Calculated properties

We ran WC on CrLi2NaO4 (space group I-42m, tetragonal) (remark: doubtful: it includes the strain energy of another functional's geometry) and found that its formation enthalpy is -2.06 eV per atom.
We ran rMS-RPBEl on In2TeSe (space group P-3m1, trigonal) (remark: doubtful: it includes the strain energy of another functional's geometry) and found that its formation enthalpy is -0.38 eV per atom.
We ran r²SCAN on U2Cs2O6BrCl (space group Pm, monoclinic) and found that its formation enthalpy is -2.91 eV per atom.
When Co3RuLa2 (space group P6_3/mmc, hexagonal) is calculated with PET-OMat-S (machine-learned potential), the formation enthalpy is -0.04 eV per atom.
We ran PET-OMAD-S (machine-learned potential) on Sn2Cd6TeSSe6 (space group Amm2) and found that its formation enthalpy is -0.44 eV per atom.
When PtTa8 (space group I4/mmm, tetragonal) is calculated with HSE06 (remark: doubtful: it includes the strain energy of another functional's geometry), the formation enthalpy is -0.25 eV per atom.
We ran GGA-PBEsol on calcium nitride hydride (Ca2NH) (space group Fd-3m, cubic) and found that its formation enthalpy is -0.88 eV per atom.
When AlCu6Y2 (space group P-3m1, trigonal) is calculated with HSE06 (remark: doubtful: it includes the strain energy of another functional's geometry), the formation enthalpy is -0.25 eV per atom.
When CuBaSi (space group P2_13, cubic) is calculated with r²SCAN+SOC (remark: doubtful: it includes the strain energy of another functional's geometry), the formation enthalpy is -0.36 eV per atom.
When RuCa2H6 (space group Fm-3m, cubic) is calculated with LDA (remark: doubtful: it includes the strain energy of another functional's geometry), the formation enthalpy is -0.87 eV per atom.
When Zn4AuHf (space group P6/mmm, hexagonal) is calculated with r²SCAN+D3(BJ)+SOC (remark: doubtful: it includes the strain energy of another functional's geometry), the formation enthalpy is -0.25 eV per atom.
We ran SevenNet-l3i5+D3(BJ) (machine-learned potential) on a 2D slab of MgB2F8 (space group C2/m, monoclinic) (number of layers: 1) and found that its formation enthalpy is -3.08 eV per atom.